Simulation summary

splitting of surface-bound CH₃CH₂I into surface-bound C₂H₅ and I on the ruthenium (0001) surface already carrying 1.9 cyclopentadienyl ligands per square nanometer, slab area 1.59 × 10⁻¹⁴ cm² per cell by harmonic transition-state theory on rev-vdW-DF2 (remark: this method missed its lab check on clean surfaces' barriers; further bonds break past the saddle) → log10 of the rate constant of the forward reaction in s⁻¹ at 200 °C 12.4, log10 of the rate constant of the forward reaction in s⁻¹ at 300 °C 12.5, log10 of the rate constant of the forward reaction in s⁻¹ at 400 °C 12.6, log10 kb (s⁻¹ per site, unit coverages) at 300 °C 0.5
Co (space group Fm3̄m), Pᵢ center, FM, another low-lying configuration, 6-fold Co coordination of P, host Co off-lattice, 1.32 Å from the nearest perfect-lattice Co site by PBEsol on rescaled RPBE geometries (remark: not checked against measurements) → ΔE above the RPBE lowest-energy site, where P has 6 Co neighbors, excluding ZPE -0.03 eV
bare InAs(110) surface, band of the C-H stretch of CH3 bonded to N (the lower in wavenumber of 2 such; one mode per cell) at the reacting site after the step SiMe3(NMe2) → SiMe3* + NMe2*, computational cell 1.6 nm² in area by DFT-PBEsol (remark: not checked against measurements; the product may have lower forms) → infrared band strength per cell for out-of-plane polarisation 11 km/mol
C dangling bond (backed by three Si, a C adatom over a second-layer C) with added NH2 near the interface of SiO2 on the polar faces of 4H-SiC, 0.4 Å deep in amorphous SiO₂ measured from interface 1, SiO₂ on the (0001) Si face of 4H-SiC by HISS (remark: one site in one model; the site was built around H, so may be tight; a lower structure may be missing; the passivant also bonds to other atoms; the defect moves or rebonds away from this site; not checked against measurements) → passivation reaction energy (negative if exothermic) exchanging atoms with N2 molecules and H2 molecules (Fermi level at mid-gap of 4H-SiC) -1.73 eV, passivation ΔE (exothermic negative) for reaction with NH₃ giving off 1/2 H₂, Fermi level at gap center of 4H-SiC -0.50 eV
magnesium-containing Σ = 3 (111)[11̄0] symmetrical tilt (coherent twin) boundary in face-centred cubic Cu, solute in place of Cu, solute density per area 3.01 nm⁻² by r2SCAN + Landauer transport (remark: this method missed its lab check on pure metals' clean boundaries; the solute hardly binds there; the solute's site lies off the boundary plane; may not be converged) → RA_doped − RA_clean 0.017 fΩ m², specific resistance 0.0421 fΩ m², mean probability of electron backscattering at the interface 4.49 %, Landauer conductance per unit cross-sectional area 1.066 ×10¹⁵ S/m²
In-Ga-Zn oxide (amorphous, 1:4:1 metal atomic ratio), O atom (of a hydroxyl; neighbours Ga at 1.83 Å (which has 4 O), Zn at 2.01 Å (5 O); H at 1.008 Å; 1.01 Å from the defect) at interstitial H (charge +1; as a hydroxyl; nearest metals Ga at 2.3 Å, Ga at 2.4 Å, Zn at 2.5 Å, Zn at 2.6 Å and Ga at 3.1 Å) by LAK with a full core hole on r2SCAN geometries (remark: such values missed their lab check; a learned potential made the glass) → O K-edge absorption onset shift relative to the same atom without the defect 2.13 eV, O K-edge XAS spectral centroid relative to that of the same atom in the absence of the defect 1.04 eV
*CH₃CH₂O → *CH₃CHO + *H over Pt(111) by RPBE//rev-vdW-DF2 (remark: not checked against measurements) → ΔE_rxn (species adsorbed separately) -0.28 eV
elementary step *H₂O → *OH + *H on Rh(211) in the presence of 1.7 adsorbed MeCp per nm², slab area 1.78 × 10⁻¹⁴ cm² per cell by harmonic transition-state theory on rev-vdW-DF2 (remark: this method missed its lab check on clean surfaces' barriers; the layer rearranges into a lower form than its reference; the layer has a lower arrangement that the search missed; counts from the reactant's rearranged layer) → log10 of the rate constant of the forward reaction in s⁻¹ at 200 °C 7.6, log10 of the rate constant of the forward reaction in s⁻¹ at 300 °C 8.5, log10 of the rate constant of the forward reaction in s⁻¹ at 400 °C 9.1
ordered In₀.₅Ga₀.₅As, recoiling In atom, ZB with CuAu ordering, 4 As nearest neighbours, 144-atom cell, 0 K, PKA direction [-0.52 -0.3 1], 24° off the nearest-neighbour bond, straight-line miss distance 1.1 Å at the As atom 2.4 Å ahead, single run at 17.2 eV by r2SCAN molecular dynamics → elapsed time t at peak PE 220.5 fs, displacement of the primary knock-on atom from its lattice site at maximum potential energy 3.32 Å, As–As distance of closest approach in the simulation cell 2.21 Å, closest approach between any arsenic atom and any gallium atom in the cell 2.25 Å, closest approach between any arsenic atom and any indium atom in the cell 1.89 Å, Ga–Ga distance of closest approach in the simulation cell 3.41 Å
cyclo[CH(SiCl₂)CHCHCHCH](ads) → cyclo[CH(SiCl)CHCHCHCH](ads) + Cl(ads) over Si-terminated Mo₅Si₃ (110) by r2SCAN+rVV10//rev-vdW-DF2 (remark: the same calculation in rev-vdW-DF2 missed its lab check; the barrier may be too low, as DFT didn't follow the whole path) → activation energy from the adsorbed reactant 0.44 eV
WN (space group Pm3̄m), Sb_N center by RPBE on r2SCAN geometries (remark: not checked against measurements) → Sb impurity formation energy, referenced to bulk Sb and N₂ 6.86 eV
aqueous conversion of [Cd(C3H4N2)2(H2O)4]²⁺ (octahedral, singlet, ligand bound by 2 ring N, protonated at ring N ×2) to [Cd(C3H4N2)2(H2O)5]²⁺ (pentagonal bipyramidal, singlet, ligand bound by 2 ring N, protonated at ring N ×2), balanced by liquid water; ligand, in any protonation state: imidazole by ωB97M-V/SMD//B3LYP-D4 with no outer waters (remark: not checked against measurements) → standard Gibbs energy change at 25 °C 11.9 kJ mol⁻¹
Ti₂N (space group P4₂/mnm), Zn_N center by RPBE on r2SCAN geometries (remark: not checked against measurements) → Zn impurity formation energy, referenced to bulk Zn and N₂ 6.64 eV
Al(CH₃CH(CH₂)CH₃)2(Me-amd) on Al/Ni-terminated NiAl(110), Me-amd: N,N'-dimethylacetamidinate by rev-vdW-DF2 (remark: this method missed its lab check on binding energies) → harmonic ΔG_ads at 200 °C, 10 Pa 0.15 eV
bare CoSi2(111), ending in a Si-Co-Si trilayer, intact adsorbed Ti(OMe)4, coverage 0.91 per nm² by r2SCAN on r2SCAN+rVV10 geometries → electron work function (EWF) with adsorbate 3.15 eV
Pd₂Si (space group P6̄2m), dissolved Sn, element-rich limits at μi = μi(pure element) or where a vacancy formation energy reaches zero, other compounds neglected by RPBE on r2SCAN geometries (remark: not checked against measurements; a lower, disordered structure isn't counted; this route is in doubt) → Pd-rich equilibrium activation enthalpy of interstitial diffusion, with its most stable site as the zero of energy 4.67 eV, Si-rich equilibrium activation enthalpy of interstitial diffusion, with its most stable site as the zero of energy 2.84 eV
zircon (ZrSiO₄), P_Si-Y_Zr, charge +1, spin 1/2, about Cs symmetry, nucleus: O with 1 Si at 1.60 Å and 2 Zr at 2.15 to 2.30 Å, 2.67 Å from the atom with the most spin, mean of 2 alike by r2SCAN on HSE06 geometries → Voronoi spin population of the atom 0.061 electrons
the gas-phase protolysis InCl3 + (CH3)2NNH2 → In(CH3N(CH3)NH)Cl2 + HCl by collision-limit rate theory on PBE0-D3(BJ)//ωB97X-D3(BJ) (remark: the same calculation in ωB97M-V missed its lab check on rates; no saddle was found, and the real rate may be far lower; the pair may be trapped as a complex) → upper limit to log₁₀ k at 100 °C (high-pressure limit, k in cm³ molecule⁻¹ s⁻¹) -21.3, upper limit to log₁₀ k at 200 °C (high-pressure limit, k in cm³ molecule⁻¹ s⁻¹) -19.0, upper limit to log₁₀ k at 300 °C (high-pressure limit, k in cm³ molecule⁻¹ s⁻¹) -17.4, upper limit to log₁₀ k at 400 °C (high-pressure limit, k in cm³ molecule⁻¹ s⁻¹) -16.4
clean W(110), reaction F* + SiMe3* → SiMe3F (ligand's removal by a reducing agent's fragment; following SiMe3F → SiMe3* + F*; the grafted Si is bonded to three W of the surface), slab model with a 1.13 nm² lateral cell by r2SCAN+rVV10 (remark: not checked against measurements; other bonds change too) → ΔE to the non-interacting products (reaction energy) 1.40 eV, surface reaction energy excluding product desorption 0.11 eV, energy needed to release the adsorbed product into the gas phase 1.29 eV
amorphous In-Ga mixed oxide with a molar In-to-Ga ratio of 1:1, In atom (bonded to 6 O at 2.10 to 2.24 Å), quenched, defect-free, sample ID 8 by HSE06 on r2SCAN geometries (remark: such values missed their lab check, which had only other elements; a learned potential made the glass) → ¹¹⁵In quadrupolar coupling constant C_Q -107 MHz
bare monoclinic ZrO2(-111), surface Zr atom (bonded to 6 O, and to As of the adsorbate; 1.1 Å below the adsorbate-free surface's top heavy atom) beside intact adsorbed AsH3, coverage 0.75 per nm² by r2SCAN on r2SCAN+rVV10 geometries → ground-state partial charge on Zr from Bader analysis 2.61 e, final-state partial charge on Zr from Bader analysis, including the charge of the core hole 2.63 e
tetragonal TiBaO₃ (space group P4mm), Er_Ba center, chemical potentials referenced to the elemental phases by DFT-HSE06 (remark: the perfect host is probably unstable at 0 K; the guest's 4f shell is frozen; not checked against measurements) → defect formation energy E^f for a mid-gap Fermi level -1.92 eV, stable charge state q at midgap EF 1 e, formation energy E_f of the defect with charge +1 for a Fermi level at the top of the valence band -3.59 eV, formation energy E_f of the defect with charge 0 for a Fermi level at the top of the valence band -0.25 eV
AlN, C_N-Y_Al, charge 0, spin 1/2, about C3v symmetry, nucleus: Y with 4 N at 2.16 to 2.98 Å and 1 C at 2.22 Å, part of the defect, 2.22 Å from the atom with the most spin by DFT-HSE06 → Voronoi spin population of the atom 0.105 electrons, PAW-sphere s spin population of the atom 0.024 electrons, site-projected net spin of p character (PAW sphere) 0.074 electrons, Nd↑ − Nd↓ in the atom's PAW sphere 0.113 electrons, f-electron spin density integrated over the atomic PAW sphere 0.009 electrons
TiN (space group Fm-3m), ordered alloy with C on 1 of 8 N sites, neutral Ti8N7C cell of symmetry Fm-3m, in tension along [100], other stresses relaxed by DFT-PBEsol (remark: not checked against measurements; earlier instabilities weren't tested; the pure host has one before its peak; too small to tell from the k-mesh's error) → relative change in ideal tensile strength (ITS) compared with the undoped material -0.3 %